First-principles data

At the r2SCAN+D3(BJ) level, a sheet of Be2H3BO5 [P1] (3 layers) shows a cleavage energy of 3.23 J/m2. According to r2SCAN+rVV10, the Sc₃CoIn (10-10) surface [P6₃/mmc] (11.8 Å film) has a density of states within about 0.2 eV of the Fermi level of 0.819 states/eV per atom. At the OFR2 level, L12 PtNi₃ shows a density of states within about 0.4 eV of the Fermi level of 1.385 states/eV per atom, a spin polarisation near the Fermi level of -57.12 % and a largest spin moment on one atom of 0.750 μB. At the SevenNet-l3i5 (machine-learned potential) level, BaSr₅ZrO₈ [Immm] shows a volume of 18.5 Å³/atom. At the DFT (r2SCAN) level, the ordered Zr₀.₅Ti₁.₅VC₃ (100) surface [C2/m] (13.7 Å film) shows a surface energy of 3.57 J/m2. At the DFT (PBEsol) level, an Er_Y center in YSnF₇ [P2₁] (1 in 4) shows a net spin moment of the cell of 3 μB and a largest spin moment on one atom of 2.917 μB. At the DFT (r2SCAN) level, a Ti_In center (site 2 of 2) in monoclinic indium orthovanadate [C2/m] (1 in 4) shows a substitution energy of -3.34 eV. According to MACE-MPA-0 (machine-learned potential), Cd2MnNbO6 [C2] (remark: not the ground state) has an elastic Debye temperature of 412.7 K. According to AM05, a neutral O vacancy (6-fold site) in Mg6AlO8 [Fm-3m] (60-atom cell) has a density of states within about 0.4 eV of the Fermi level of 0.515 states/eV per atom. At the DFT (PBEsol) level, RhPdZnGa [F-43m] shows a volume of 13.6 Å³/atom. According to TM, a neutral Vac_Ti center in TiVMoCo [F-43m] (32-atom cell, from the pure elements) (remark: doubtful: it includes the strain energy of another functional's geometry) has a formation energy of 3.70 eV. At the r2SCAN+rVV10 level, zinc tantalate [Imm2] shows a formation energy of -2.78 eV/atom. At the hybrid DFT (HSE06) level, a neutral Mg_Zn center in Mg₅Zn [R32] (48-atom cell, Zn-rich) (remark: doubtful: it includes the strain energy of another functional's geometry) shows a formation energy of 0.10 eV. At the DFT (PBEsol) level, Nb4MoCN4 [P3m1] shows a density of states within about 0.4 eV of the Fermi level of 0.192 states/eV per atom. At the MS-B86bl level, the Pt₂PdCu₃ (110) surface [P4/mmm] (7.7 Å film) (remark: doubtful: it includes the strain energy of another functional's geometry) shows a surface energy of 1.82 J/m2. At the DFT (PBEsol) level, the SrCa₂Au (110) surface [P4mm] (10.6 Å film) shows a work function of 2.78 eV.